Task: estimate the r2SCAN meta-GGA result for Zr4C3Bi (#194).
Answer: shear modulus 96 GPa and modulus of elasticity 241 GPa

Q: What does r2SCAN meta-GGA give for a He interstitial in GeSiO4 (#5)?
A: The single-atom helium binding energy in the host is -0.49 eV, the volume occupied by a single inserted He atom is 9.5 Å^3 and the net cell magnetic moment change ΔM for one added He atom is 0.00 μB.

Q: What does r2SCAN meta-GGA give for LiTiTa3N5 (#12)?
A: The volumetric mass density is 10.98 g/cm3, the energy of cohesion is 6.81 eV per atom and the density of states at the Fermi level is 0.153 per eV per atom.

Task: estimate the r2SCAN meta-GGA result for LiPd (Pnma).
Answer: volumetric mass density 6.85 g/cm3, E_hull (compound itself excluded from the hull) 81 meV atom⁻¹, energy of cohesion 3.17 eV per atom and density of states at the Fermi level 0.31 per eV per atom